Calculated properties

| Formula | System | Theory | Remark | Reaction energy (each species adsorbed separately) [eV] |
|---|---|---|---|---|
| the reaction Ru(Me-amd)2(CO)2* + H* → Ru(Me-amd)(CO)2* + HMe-amd* on Ru(0001) | HMe-amd: N,N'-dimethylacetamidine, Me-amd: N,N'-dimethylacetamidinate | r2SCAN+rVV10//rev-vdW-DF2 | this method puts whole depositions too far uphill | -1.43 |